First-principles data

We ran LAK on r2SCAN geometries on a Zn atom (bonded to 4 O at 1.92 to 2.02 Å) in amorphous InGaZnO_x (In/Ga/Zn molar ratio 3/1/1) (defect-free quenched configuration #5) (remark: such values missed their lab check; a learned potential made the glass) and found that its zinc-67 quadrupolar coupling C_Q is -18.9 MHz.
When a Zn atom (bonded to 3 O; to 4 O without the defect; 1.81 Å from the defect) at an O vacancy (charge 0; the missing O was bonded to 1 Ga and 2 Zn; nearest metals Ga at 1.4 Å, Zn at 1.5 Å, Zn at 1.8 Å, Ga at 3.3 Å and Ga at 3.4 Å) in Ga-Zn-O in the amorphous phase (Ga:Zn at. ratio 1:1) is calculated with LAK on r2SCAN geometries (remark: such values missed their lab check; a learned potential made the glass; the sign means little, as η is near 1), the zinc-67 quadrupolar coupling C_Q is -24.7 MHz.
When a Zn atom (bonded to 4 O; 2.94 Å from the defect) at an O vacancy (charge 0; the missing O was bonded to 1 In and 2 Ga; nearest metals Ga at 1.6 Å, In at 1.7 Å, Ga at 2.2 Å, Zn at 2.9 Å and In at 3.1 Å) in amorphous In-Ga-Zn oxide (In:Ga:Zn = 2:3:1) is calculated with HSE06 on r2SCAN geometries (remark: such values missed their lab check; a learned potential made the glass), the zinc-67 quadrupolar coupling C_Q is 20.8 MHz.
When a Zn atom (with a share of the trapped electrons; neighbours O at 1.94, 2.07 and 2.16 Å; nearest metal Zn at 2.45 Å; 4.13 Å from the defect) at interstitial H (charge -1; as a hydroxyl; nearest metals Zn at 2.5 Å, Zn at 2.6 Å, Zn at 2.7 Å, Zn at 2.8 Å and Zn at 2.9 Å) in Ga-Zn-O in the amorphous phase (Ga:Zn at. ratio 1:5) is calculated with HSE06 on r2SCAN geometries (remark: such values missed their lab check; a learned potential made the glass; metals trap two of the electrons, and in HSE06 such forms are almost never as stable as charge +1; includes a lasting rearrangement of the glass; the sign means little, as η is near 1), the zinc-67 quadrupolar coupling C_Q is -22.9 MHz and the quadrupole asymmetry parameter η is 0.90.
When a Zn atom (bonded to 4 O at 1.92 to 2.25 Å) in amorphous InGaZnO_x (In/Ga/Zn molar ratio 5/1/6) (defect-free quenched configuration #7) is calculated with LAK on r2SCAN geometries (remark: such values missed their lab check; a learned potential made the glass), the zinc-67 quadrupolar coupling C_Q is -32.8 MHz.
When a Zn atom (bonded to 4 O; 3.96 Å from the defect) at an O vacancy (charge 0; the missing O was bonded to 4 In; nearest metals In at 1.8 Å, In at 1.9 Å, In at 1.9 Å, In at 3.6 Å and In at 3.7 Å) in amorphous In-Ga-Zn oxide (In:Ga:Zn = 5:1:3) is calculated with r2SCAN (remark: such values missed their lab check; a learned potential made the glass), the zinc-67 quadrupolar coupling C_Q is 18.4 MHz and the quadrupole asymmetry parameter η is 0.86.
When a Zn atom (bonded to 4 O; 2.24 Å from the defect) at interstitial H (charge -1; as a hydroxyl; nearest metals Zn at 2.2 Å, In at 2.3 Å, In at 2.6 Å, In at 2.8 Å and In at 3.4 Å) in In-Zn-O in the amorphous phase (In:Zn at. ratio 5:1) is calculated with LAK on r2SCAN geometries (remark: such values missed their lab check; a learned potential made the glass; it may ionize in a larger cell; metals trap two of the electrons, and in HSE06 such forms are almost never as stable as charge +1), the zinc-67 quadrupolar coupling C_Q is -21.3 MHz.
We ran r2SCAN on a Zn atom (bonded to 4 O; 3.99 Å from the defect) at an O vacancy holding one H (charge -1; as H on metal; the missing O was bonded to 1 In, 1 Ga and 1 Zn; nearest metals Ga at 1.6 Å, Zn at 1.7 Å, In at 2.5 Å, Zn at 3.2 Å and Ga at 3.2 Å) in amorphous InGaZnO_x (In/Ga/Zn molar ratio 1/2/1) (remark: such values missed their lab check; a learned potential made the glass; metals trap two of the electrons, and in HSE06 such forms are almost never as stable as charge +1) and found that its zinc-67 quadrupolar coupling C_Q is -20.7 MHz and its quadrupole asymmetry parameter η is 0.88.
When a Zn atom (bonded to 4 O at 1.99 to 2.09 Å) in amorphous InGaZnO_x (In/Ga/Zn molar ratio 2/1/2) (defect-free quenched configuration #5) is calculated with LAK on r2SCAN geometries (remark: such values missed their lab check; a learned potential made the glass), the zinc-67 quadrupolar coupling C_Q is -10.7 MHz.
We ran HSE06 on r2SCAN geometries on a Zn atom (bonded to 4 O; 3.97 Å from the defect) at an O vacancy holding one H (charge +1; as H on metal; the missing O was bonded to 2 In and 1 Zn; nearest metals Zn at 1.8 Å, In at 2.0 Å, In at 2.3 Å, In at 3.2 Å and Zn at 3.5 Å) in In-Zn-O in the amorphous phase (In:Zn at. ratio 1:2) (remark: such values missed their lab check; a learned potential made the glass) and found that its zinc-67 quadrupolar coupling C_Q is 32.8 MHz.
We ran HSE06 on r2SCAN geometries on a Zn atom (bonded to 4 O; 2.69 Å from the defect) at an O vacancy (charge +2; the missing O was bonded to 1 In, 1 Ga and 1 Zn; nearest metals In at 2.2 Å, Ga at 2.5 Å, Zn at 2.7 Å, Zn at 2.7 Å and In at 3.5 Å) in amorphous InGaZnO_x (In/Ga/Zn molar ratio 3/2/1) (remark: such values missed their lab check; a learned potential made the glass) and found that its zinc-67 quadrupolar coupling C_Q is -18.7 MHz.
When a Zn atom (with a share of the trapped electrons; neighbours O at 1.96, 2.07 and 2.26 Å; nearest metal Zn at 2.45 Å; 1.64 Å from the defect) at an O vacancy (charge 0; the missing O was bonded to 4 Zn; nearest metals Zn at 1.6 Å, Zn at 1.8 Å, Zn at 1.8 Å, Zn at 2.9 Å and Zn at 3.1 Å) in amorphous InGaZnO_x (In/Ga/Zn molar ratio 1/3/6) is calculated with HSE06 on r2SCAN geometries (remark: such values missed their lab check; a learned potential made the glass), the zinc-67 quadrupolar coupling C_Q is 22.3 MHz and the quadrupole asymmetry parameter η is 0.83.
We ran HSE06 on r2SCAN geometries on a Zn atom (bonded to 4 O and 1 H; to 4 O without the defect; 1.81 Å from the defect) at an O vacancy holding two H (charge 0; as two H on metals; the missing O was bonded to 3 In and 1 Ga; nearest metals Ga at 1.9 Å, In at 2.3 Å, In at 2.4 Å, In at 2.8 Å and Zn at 3.3 Å) in a-InGaZnO₄ at a low density of 5.53 g/cm³ (remark: such values missed their lab check; a learned potential made the glass; includes a lasting rearrangement of the glass; the sign means little, as η is near 1) and found that its zinc-67 quadrupolar coupling C_Q is 7.1 MHz.
When a Zn atom (bonded to 3 O; to 4 O without the defect; 3.04 Å from the defect) at interstitial H (charge -1; as a hydroxyl; nearest metals Zn at 2.4 Å, Zn at 2.9 Å, In at 2.9 Å, Zn at 2.9 Å and In at 3.0 Å) in In-Zn-O in the amorphous phase (In:Zn at. ratio 1:3) is calculated with HSE06 on r2SCAN geometries (remark: such values missed their lab check; a learned potential made the glass; it may ionize in a larger cell; metals trap two of the electrons, and in HSE06 such forms are almost never as stable as charge +1; includes a lasting rearrangement of the glass), the zinc-67 quadrupolar coupling C_Q is 53.0 MHz.
When a Zn atom (bonded to 4 O; 3.75 Å from the defect) at an O vacancy (charge 0; the missing O was bonded to 2 Ga and 1 Zn; nearest metals Ga at 1.5 Å, Ga at 1.6 Å, Zn at 2.4 Å, Zn at 3.1 Å and Ga at 3.2 Å) in Ga-Zn-O in the amorphous phase (Ga:Zn at. ratio 2:1) is calculated with r2SCAN (remark: such values missed their lab check; a learned potential made the glass), the zinc-67 quadrupolar coupling C_Q is -23.8 MHz and the quadrupole asymmetry parameter η is 0.85.
We ran r2SCAN on a Zn atom (bonded to 4 O; 2.64 Å from the defect) at interstitial H (charge -1; as a hydroxyl; nearest metals Zn at 2.4 Å, Zn at 2.4 Å, Zn at 2.5 Å, Zn at 2.6 Å and Zn at 2.6 Å) in In-Zn-O in the amorphous phase (In:Zn at. ratio 1:5) (remark: such values missed their lab check; a learned potential made the glass; it may ionize in a larger cell; metals trap two of the electrons, and in HSE06 such forms are almost never as stable as charge +1; includes a lasting rearrangement of the glass; the sign means little, as η is near 1) and found that its zinc-67 quadrupolar coupling C_Q is 21.0 MHz and its quadrupole asymmetry parameter η is 0.90.